With r2SCAN+rVV10, we obtain for a V_S–NH complex near the a-SiO$_{2}$/monolayer MoS$_{2}$ interface (interface 1, 1.5 Å deep in the monolayer MoS$_{2}$) (remark: one site in one model; not checked against measurements) a binding energy (positive if bound) relative to a free NH radical (charge 0 before and after) of 6.40 eV, a binding energy (positive if bound) relative to a free NH radical (Fermi level at the VBM of monolayer MoS2) of 6.40 eV and a binding energy (positive if bound) relative to a free NH radical (Fermi level at mid-gap of monolayer MoS2) of 6.40 eV.